First-principles data

crystal & symmetry & case & theory & remark & result \\
\hline
detachment of CH3NC(CH3)NCH2 from the Cu adatom of Cu(CH3NC(CH3)NCH2)* on Cu(111), with CH3NC(CH3)NCH2 remaining on the surface & - & - & rev-vdW-DF2 & this method puts whole depositions too far uphill & reaction energy at infinite separation of the adsorbed species 0.10 eV \\
fluorine substituting for oxygen in amorphous indium gallium zinc oxide (In:Ga:Zn = 2:3:1) & - & EF = EC, relative to ½F2 and ½O2, O site with neighbors Ga (1.88 Å), Ga (2.02 Å), Zn (2.12 Å) and In (2.22 Å) in the pristine host & r²SCAN & a learned potential made the glass; not checked against measurements; one site in one model; includes a lasting rearrangement of the glass & E^f (q = +1) -1.05 eV \\
monoclinic zirconium oxide & No. 14 & Pb substituting for Zr (Pb_{Zr}), spin-1/2 center with charge -1 and roughly C1 symmetry & HSE06 & this charge is never the stable one & net spin magnetization summed over all O sites 0.61 electrons; net spin magnetization summed over all Pb sites 0.34 electrons; net spin magnetization summed over all Zr sites 0.05 electrons \\
TaN & P-62m & interstitial Ru & PBEsol on r²SCAN geometries & not checked against measurements; may not be converged with the cell's size & solution energy of Ru relative to bulk Ru 7.90 eV \\